{"compound": "I4 P2 S2", "space_group": "No. 12", "method": "optB86b-vdW", "net magnetic moment [μB/atom]": 0.00}
{"compound": "uranium rhenium silicide U4Re7Si6", "space_group": "No. 229", "method": "PBE", "net magnetic moment [μB/atom]": 0.06}
{"compound": "sodium aluminum telluride NaAlTe2", "space_group": "No. 122", "method": "r2SCAN+rVV10", "net magnetic moment [μB/atom]": 0.00}
{"compound": "CrGe3O8", "space_group": "Cmmm", "method": "r2SCAN", "net magnetic moment [μB/atom]": 0.00}
{"compound": "LiZr3Sb5", "space_group": "P63/mcm", "method": "r2SCAN", "net magnetic moment [μB/atom]": 0.00}
{"compound": "potassium chromium oxide K2Cr5O10", "space_group": "No. 12", "method": "r2SCAN+U", "net magnetic moment [μB/atom]": 0.71}
{"compound": "U2Cu3Al intermetallic", "space_group": "No. 194", "method": "r2SCAN", "net magnetic moment [μB/atom]": 0.00}
{"compound": "magnesium mercury selenide Mg3HgSe4", "space_group": "No. 215", "method": "r2SCAN+rVV10", "net magnetic moment [μB/atom]": 0.00}